First-principles data

Formula, Symmetry, Theory, Result
intermetallic YNi₂Zn₂, I4/mmm, r2SCAN, B_0 113 GPa
MgFeAl9, P63/mmc, r2SCAN, cell volume per atom 17 A^3/atom